With r2SCAN+rVV10, we obtain for tetragonal Ni₂CuZn (#139) a compression modulus of 190 GPa.